Simulation summary

PBE+D3(BJ) predicts that TaHfSe4 (P2/m) has a cell volume per atom of 22.4 Å3/atom.
MACE-MPA-0+D3(BJ) (machine-learned potential) gives InSbSeTe2 (R3m) an elastic stiffness c44 of 16.14 GPa.
PBEsol+D3 gives ZnSnO3 (C2/m) (remark: doubtful: it includes the strain energy of another functional's geometry) a ΔE_f of -1.65 eV/atom.
DFT-PBEsol gives the L12 ZnPt₃(111) surface (Pm-3m) (film thickness 11.2 Å) a density of states N(E) averaged over approximately E_F ± 0.2 eV of 0.879 states/eV per atom.